RPBE//rev-vdW-DF2 predicts that Al(Me-amd)Cl adsorbed on Al-terminated Ni2Al3(10-11) (Me-amd: N,N'-dimethylacetamidinate) (remark: the same calculation in rev-vdW-DF2 missed its lab check) has a formation energy (against Al(s), CH4(g), NH3(g), HCl(g) and H2(g)) of 2.34 eV.

rev-vdW-DF2 gives Rh(CH2CHCHCH2)Cp adsorbed on Rh(211) precovered with 1.7 (Cp) per nm² (1.78 nm² cell) (remark: this method missed its lab check on clean surfaces; the search may have missed a lower arrangement of the layer) a formation energy (against Rh(CH2CHCHCH2)Cp(g)) of -2.74 eV and a change in adsorption energy from the clean surface (positive if weaker) of 1.10 eV.

rev-vdW-DF2 predicts that AlO adsorbed on the Al/Ru termination of RuAl(110) (remark: this method missed its lab check) has a formation energy (against Al(s), H2O(g) and H2(g)) of -1.57 eV.

optB88-vdW//rev-vdW-DF2 predicts that CH₂CH₂OH/Ru(0001) precovered with tmm at a density of 2.9 nm⁻² (1.02 nm² cell, tmm: trimethylenemethane) (remark: the same calculation in rev-vdW-DF2 missed its lab check on clean surfaces) has a formation energy (against CH4(g), H2O(g) and H2(g)) of 2.27 eV and a change in adsorption energy from the clean surface (positive if weaker) of 1.05 eV.

r2SCAN+rVV10//rev-vdW-DF2 gives HCOO adsorbed on the (211) surface of iridium precovered with 1.6 hfac per nm² (1.82 nm² cell, hfac: hexafluoroacetylacetonate) (remark: the same calculation in rev-vdW-DF2 missed its lab check on clean surfaces) a formation energy (against H2O(g), CH4(g) and H2(g)) of 0.41 eV.

r2SCAN+rVV10//rev-vdW-DF2 gives MoBr₂ adsorbed on silicon-terminated Mo₃Si(110) after deposition of 17.7 at./nm² of silicon (1.35 nm² cell) (remark: the same calculation in rev-vdW-DF2 missed its lab check on clean surfaces; the surface itself rearranges; the search may have missed a lower arrangement of the layer) a formation energy (against Mo(s), HBr(g) and H2(g)) of -2.54 eV and a change in adsorption energy from the clean surface (positive if weaker) of 0.01 eV.

HSE06 predicts that an O vacancy near the interface of orthorhombic HfO2(100) on amorphous SiO2 (1.8 Å into the orthorhombic HfO2 from interface 2, at a site bonded to 3 Hf, Fermi level at the VBM of orthorhombic HfO2, against O2 molecules) (remark: one site in one model; not converged with the cell's size; not checked against measurements) has a formation energy (charge +2) of -1.35 eV, a formation energy (charge +1) of 2.57 eV, a formation energy (charge 0) of 6.61 eV and a formation energy (charge -1) of 11.81 eV.

r2SCAN predicts that substitutional Hf on an In site near the amorphous HfO₂/amorphous In₃GaZn₂O₈ interface (6.6 Å into the amorphous In3GaZn2O8 from interface 1, at a site bonded to 6 O, Fermi level at the VBM of amorphous In3GaZn2O8, against hcp Hf and tetragonal In) (remark: one site in one model; not checked against measurements) has a formation energy (charge +1) of -7.18 eV.

RPBE//rev-vdW-DF2 predicts that CHCN adsorbed on Al/Cu-terminated θ-CuAl₂ (101) slab (remark: the same calculation in rev-vdW-DF2 missed its lab check) has a formation energy (against CH4(g), NH3(g) and H2(g)) of 3.77 eV.

r2SCAN+rVV10//rev-vdW-DF2 predicts that C* on Al/Co-terminated CoAl(110) bearing 14.3 Al* per nm² (0.91 nm² cell) (remark: the same calculation in rev-vdW-DF2 missed its lab check on clean surfaces; the surface itself rearranges; the slab's lower magnetic state isn't used) has a formation energy (against CH4(g) and H2(g)) of 1.79 eV and a change in adsorption energy from the clean surface (positive if weaker) of 0.29 eV.

DD-PBE0 predicts that interstitial O in a non-crystalline In-Ga-Zn mixed oxide (In:Ga:Zn = 2:1:2 by moles of metal) (at a site where it rests at charge 0 as a peroxide ion, with O bonded to Zn at 2.10 Å, In at 2.20 Å, In at 2.23 Å, and O bonded to In at 2.30 Å, In at 2.41 Å, In at 2.44 Å, Fermi level at the conduction band minimum, against ½O2) (remark: a learned potential made the glass; not checked against measurements, and a related check on crystals missed; a single hole may be bound too weakly; one site in one model) has a formation energy (charge -1) of 0.34 eV.

HSE06 predicts that H interstitial near the Ge(001) interface with Al₂O₃ (0.2 Å into the Ge from interface 1, the upper (001) face of Ge against Al2O3, bonded to 1 O at charge +1, bonded to 1 Ge at charge -1, Fermi level at the VBM of Ge, against H2 molecules) (remark: one site in one model; its depth differs with its charge; not checked against measurements) has a formation energy (charge +1) of -0.93 eV.